Simulation summary

According to RPBE, HfZrO4 in Pc, No. 7 (remark: doubtful: it includes the strain energy of another functional's geometry) has a mixing energy relative to HfO2 and ZrO2 in the P21/c structure of -0.772 meV per atom.
At the PBEsol level, HfZr3O8 in P1, No. 1 shows a mixing energy relative to HfO2 and ZrO2 in the P21/c structure of 0.661 meV per atom.